DFT results

formula  space group  functional  result
monoclinic ordered Ag2Te0.5Se0.5  P21  DFT-r2SCAN  average distance from Te to its 6 nearest neighbors 2.864 angstrom; average distance from Se to its 6 nearest neighbors 2.742 angstrom
monoclinic Sc6Se3TeO2  C2/m  DFT-r2SCAN  average distance from Te to its 6 nearest neighbors 2.737 angstrom; average distance from O to its 6 nearest neighbors 2.361 angstrom
monoclinic PoTeSe4  P2/m  r2SCAN+D3(BJ)  average distance from Te to its 6 nearest neighbors 2.823 angstrom; average distance from Po to its 6 nearest neighbors 2.877 angstrom
monoclinic SnPb3STe2Se  Pm  DFT-PBEsol  average distance from Te to its 6 nearest neighbors 3.183 angstrom; average distance from Se to its 6 nearest neighbors 3.063 angstrom